Calculated properties

[r²SCAN + T-matrix and Boltzmann transport] AlAs, Si at an interstitial site, 1×10²⁰ cm⁻³ of defects in the +2 charge state, neglecting phonon-carrier scattering (remark: this method missed its lab check on dopants that give free carriers; the defect's scattering is probably a little low): lattice thermal conductivity at 300 K with defect scattering from force-constant changes only (defect mass neglected) = 29.2 W m-1 K-1
[r2SCAN meta-GGA] ZnInGaO4 (R3m), As on Zn's site, ordered model, charge +3: smallest eigenvalue of the on-site force-constant matrix of As = 38.1 eV/Å², on-site force constant of As along the intermediate principal axis = 48.0 eV/Å², maximum principal value of the onsite force-constant tensor Φ_ii of the arsenic atom = 48.0 eV/Å²
[transition-state theory on optB88-vdW//r²SCAN+rVV10] bare W(110), reaction Mo(NtBu)2(NMe2)2 → Mo(NtBu)(NMe2)2* + NtBu* (Mo(NtBu)2(NMe2)2 = bis(tert-butylimido)bis(dimethylamido)molybdenum) at a full inhibitor layer of ethanol (bound by EtOH → C2H5O* + ½ H2; 6.7 per nm²), less one molecule per cell,, 1.48 nm² cell, gas at 10 Pa (remark: not checked against measurements; from a constrained structure, not a true saddle; its electronic state is in doubt; the reference layer relaxed to a lower form; with estimated vibrations): log10 of the surface reaction rate constant relative to the adsorbed state, k in s⁻¹, T = 250 °C = -48.0
[ωB97M-V//r²SCAN+rVV10] AlCl3 adsorbed on AlN(10-10) with one NH2 on each top Al and one H on each top N, molecular adsorption, coverage 1.08 nm⁻² (remark: not checked against measurements; counts from the monomer, though the vapour can be largely dimers): adsorption energy E_ads (negative = exothermic) = -2.50 eV
[DD-PBE0 on HSE06 geometries] bixbyite In2O3, substitutional Mg impurity at the In site, charge +1, spin 1, on the In site with 6 O at a mean 2.19 Å, about C1 symmetry, nucleus: In with 5 O at 2.08 to 2.20 Å, 2.53 Å from the atom with the most spin (remark: a lower, rearranged state exists): indium-115 quadrupole coupling constant eQV_zz/h = -137 MHz, Voronoi atomic spin population ρ = -0.006 electrons
[DFT (PBEsol)] AlSb, substitutional Ga impurity at the Al site, uncharged: isotropic on-site force constant of Ga = 7.5 eV/Å²
[transition-state theory on r²SCAN+rVV10] otherwise H-covered Si(001) with a (2×1) reconstruction, reaction GeH3* + H* → GeH2* + H2(g) (elimination from an adsorbed fragment; the group's H leaves with the other site's H) at neighbouring atoms of two dimers in one row (Ge-GeH3 and Ge-H), 2.36 nm² supercell (remark: not checked against measurements): log10 k (k in s⁻¹) at 400 °C = -1.4, log10 k (k in s⁻¹) at 600 °C = 2.3, log10 k (k in s⁻¹) at 800 °C = 4.7, log10 k (k in s⁻¹) at 1000 °C = 6.3
[one-shot HSE06 on r²SCAN+rVV10 orbitals and geometries] polar o-phase (Pca21) HfO2 (101) film with 8 layers of metal ions and vacuum on both sides, bulk P along [001], 3 surface oxygen per face per 36 Å² cell replaced, each by 2 fluorine atoms (remark: not checked against measurements; it may have no barrier to the lower form; only metastable): ΔIP vs. bare film (bulk VBM reference, mean of both surfaces) = 2.90 eV
[r2SCAN meta-GGA] interstitial oxygen in amorphous indium gallium zinc oxide (In:Ga:Zn = 2:1:1), at a site where it rests at charge 0 as a peroxide ion, with O bonded to In at 2.25 Å, In at 2.30 Å, In at 2.63 Å, and O bonded to In at 2.18 Å, In at 2.29 Å, In at 2.30 Å (remark: a learned potential made the glass; not checked against measurements, and a related check on crystals missed; the RPA puts such levels lower in energy; one site in one model; includes a lasting rearrangement of the glass): charge-state transition level (0/−2) under the CBM = 0.84 eV
[r²SCAN+rVV10] GaF3(01-12) (6-fold coordinated site), reaction Ga* + 3 F* + 2 CH4(g) → Ga vacancy + GaF(CH3)2(g) + 2 HF(g) at a top Ga atom (originally bonded to 6 F), 2.01 nm² supercell (remark: this method missed its lab check on which materials etch): overall reaction energy, normalised to the number of atoms removed = 6.29 eV
[transition-state theory on RPBE//r²SCAN+rVV10] α-cristobalite SiO2(101) with 4.9 F per nm², etch step (*O)2SiF2 + CH3F(g) → (*O)SiF3 + *OCH3 (CH3F breaking the Si-O back bond; once the site has reacted with 1 HF), 1.63 nm² cell (remark: r2SCAN+rVV10 missed its lab check on barriers): log10 of the rate of passage through the TS in s⁻¹ per free site from the gas-phase reactant at 1 Torr and 25 °C = -48.2, log10 of the rate of passage through the TS in s⁻¹ per free site from the gas-phase reactant at 1 Torr and 250 °C = -26.7, log10 of the rate of passage through the TS in s⁻¹ per free site from the gas-phase reactant at 1 Torr and 600 °C = -15.0
[r2SCAN meta-GGA] orthorhombic NiSi (Pnma), substitutional Zr impurity at the Ni site: defect relaxation volume (192-site supercell) = 16.0 Å^3, nearest defect atom–Si distance = 2.51 Å, Δr(Zr), displacement of the defect atom from the site centre = 0.32 Å, Bader charge of the Zr defect atom = 1.34 e
[optB88-vdW//rev-vdW-DF2] Cl adatoms on the Si-terminated (011) surface of PtSi (axes b < a < c), supercell area of 1.58 nm² (remark: not checked against measurements): E_form per adsorbate (mean, 0.6 nm⁻², Cl2(g) reference) = -2.42 eV, E_form per adsorbate (mean, 2.5 nm⁻², Cl2(g) reference) = -2.45 eV, E_form per adsorbate (mean, 3.8 nm⁻², Cl2(g) reference) = -2.45 eV, E_form per adsorbate (mean, 5.1 nm⁻², Cl2(g) reference) = -2.45 eV, E_form per adsorbate (mean, 5.7 nm⁻², Cl2(g) reference) = -2.30 eV, E_form per adsorbate (mean, 6.3 nm⁻², Cl2(g) reference) = -2.19 eV
[r²SCAN+rVV10] amorphous carbon-doped silicon oxide (SiCOH) with a methyl/Si molar ratio of one third (represented by Si30C10O55H30), reaction Si-CH3 + H2 → Si-H + CH4 of one molecule with one Si-CH3 bond, a single 1.84 Å bond, picked for its low TS energy, between the attacked Si (bound to 3 O, 1 C) and the leaving C (bound to 3 H, 1 Si, angles to the bond 109°, 110°, 115°) (remark: barely checked against measurements; the glass is a bond-switching model; other bonds change too; probably about 0.2 eV too low, to judge by coupled cluster on molecules): transition-state energy relative to the gas-phase molecule and pristine glass = 2.85 eV, activation energy relative to the molecule's lowest-energy state next to the bond = 2.92 eV
[r²SCAN+rVV10] borosilicate glass with a 4:15 molar ratio of boron to silicon (model composition Si30B8O72), reaction B-O + NH3 → B-NH2 + H-O of one molecule with one B-O bond, attack on B with 3 O ligands, at one bond of length 1.36 Å selected for a low TS, leaving O attached to 1 B and 1 Si at 141° relative to the bond (remark: this method missed its lab check on reaction energies; the glass is a bond-switching model): Gibbs energy of reaction Δ_rG (25 °C, all partial pressures 1 bar) = 0.21 eV, Gibbs energy of reaction Δ_rG (400 °C, all partial pressures 1 bar) = 0.81 eV, Gibbs energy of reaction Δ_rG (900 °C, all partial pressures 1 bar) = 1.56 eV
[RPBE-D3//r²SCAN+rVV10] AlMe2Cl adsorbed on hydroxylated α-Al2O3(1-102), with 4.1 terminal OH and 4.1 bridging OH per nm², coverage 0.82 per nm², intact (remark: not checked against measurements; counts from the monomer, though the vapour can be largely dimers): adsorption energy E_ads (negative = exothermic) = -2.04 eV
[r²SCAN+rVV10] a free-standing (10-10) film of 8 cation layers cut from α (corundum, R-3c) Al2O3, indexed on a 4.8 × 4.8 × 13.0 Å cell, 2×1 cell, bare, doped with 1 Y for Al per 123 Å² cell, dopants in the outermost cation layer (remark: not checked against measurements): average effective coordination number of Y = 3.5, average bond length around yttrium = 2.141 Å, mean Y Bader charge = 2.21 e, average change in the vectors between bonded atoms far from any dopant = 0.01 Å
[r2SCAN meta-GGA] cubic diamond (C), substitutional As dopant, lowest formation energy configuration for each q: relaxation volume of the defect with charge 0 = 11.9 Å^3, slope of the defect formation energy versus biaxial strain in the (001) plane (tensile positive) for charge state 0 = -598 meV/%, strain derivative of the defect formation energy for uniaxial stress along [110] (tensile strain positive), charge state 0, minimum over defect orientations = -331 meV/%, rate of change of the formation energy with uniaxial-stress tensile strain along [110], q = 0, highest value over orientations = -259 meV/%
[DD-RSH-CAM] rutile TiO2 (P42/mnm), substitutional Cl impurity at the O site (remark: this method missed its lab check): charge-state transition level (+1/0) referenced to the VBM = 3.40 eV, charge-state transition level (+1/0) under the CBM = 0.67 eV
[r2SCAN meta-GGA] wurtzite Al0.67Sc0.33N with Ga on 16.7% of the cation sites, (0001) film at -2% biaxial strain, one quasi-random Al24Sc16Ga8N48 cell (remark: the same calculation in r2SCAN+rVV10 missed its lab check): electromechanical coupling factor kt² = 7.7 %
[unimolecular rate theory on PBE0-D3(BJ)] gaseous CH3C(CH3)2CH3, 10 Pa in 100 Pa of N2 (remark: the same calculation in ωB97M-V missed its lab check on main-group rates): upper-limit log10 k_tot (k_tot in s⁻¹), single-step unimolecular dissociation, all channels, 100 °C = -27.7, upper-limit log10 k_tot (k_tot in s⁻¹), single-step unimolecular dissociation, all channels, 200 °C = -17.5, upper-limit log10 k_tot (k_tot in s⁻¹), single-step unimolecular dissociation, all channels, 300 °C = -10.9, upper-limit log10 k_tot (k_tot in s⁻¹), single-step unimolecular dissociation, all channels, 400 °C = -6.2, temperature for an upper-limit total one-step unimolecular decomposition rate of 0.01 s⁻¹ = 525 °C
[r²SCAN+rVV10] bare (110) face of InP, surface In atom (bonded to 3 P, and to Cl of the adsorbate; 0.2 Å below the adsorbate-free surface's top heavy atom) beside reacted Cl2 (split into Cl (on In) and Cl (on P)), at a coverage of 0.68/nm² (remark: other products may be lower): smallest bonded In–P distance = 2.51 Å, d_max(In–P) = 2.66 Å, In–Cl bond length to the adsorbate = 2.37 Å
[r2SCAN meta-GGA] 4H-SiC (P63mc), B at an interstitial site, total magnetization (μB): 0 for q = +3, 1 for q = +2, metastable minimum for q = +3 (remark: such energies were too low in their lab check): vertical emission energy for radiative electron capture at charge state +3 = 1.78 eV, E_abs for hole photoemission to the valence band from q = +3 (vertical) = 0.83 eV
[LDA on rescaled PBEsol geometries] cubic AlNi (Pm-3m), [1-10]-oriented step edge on the (110) face, single-layer height, without reconstruction (remark: not checked against measurements; not resolved from the numerical error): step-step interaction coefficient A (energy per unit length A/w², terrace width w) = 381 meV Å